First-principles data

Calculations on AbA BcB-stacked Janus bilayer WSSe (S-W-Se/Se-W-S) (atomic planes listed from the bottom, A/B/C for anions and a/b/c for cations) with r2SCAN+rVV10 (remark: not checked against measurements) yield an electron transfer from the lower layer to the upper of 1.02 ×10¹² cm⁻².
Calculations on the gas-phase fragmentation [OCH2CF3]⁺ (rearranged structure) → [CF3CHO]⁺ + H (parent molecule: 2,2,2-trifluoroethoxyl radical) with ωB97M-V//ωB97X-D3(BJ) (remark: not checked against measurements) yield a dissociation energy at 0 K of 4.28 eV.